Calculated properties

crystal, symmetry, functional, remark, net magnetic moment μ [μB/atom]
AlFe8, "I4/mmm, No. 139", DFT (r2SCAN), -, 2.29
As4GeIn2Zn, "I-42m, No. 121", r2SCAN+rVV10, -, 0.00
cotunnite-type BaCl2, -, optB86b-vdW, -, 0.00
GaLiSe2, "Pna21, No. 33", hybrid DFT (HSE06), -, 0.00
Ba2Cl2O2Zn, "C2/m, No. 12", HSEsol, -, 0.00
Ca2LaO6Ru, "Pc, No. 7", DFT (r2SCAN), -, 0.00
B6Ta4Ti, "Cmmm, No. 65", DFT (r2SCAN), -, 0.00
As3O7Ru, "C2221, No. 20", DFT (r2SCAN), -, 0.00
perovskite ErLaO3, -, DFT (r2SCAN), 4f moments left out, 0.00
ordered PdIn0.5Ga0.5, "P63/mmc, No. 194", DFT (r2SCAN), -, 0.00
MoN2Ti, "Pmmn, No. 59", hybrid DFT (HSE06), -, 0.00
In7Y, "Fm-3m, No. 225", DFT (r2SCAN), -, 0.00
Ce2ThO6, Immm, DFT (r2SCAN), -, 0.00
yellow-phase I3RbSn, "Pnma, No. 62", HSE06+D3, -, 0.00
CrGeO4, "Cmmm, No. 65", DFT (r2SCAN), -, 0.33
ordered Hf0.5Zr2.5C2, "C2/m, No. 12", DFT (r2SCAN), -, 0.00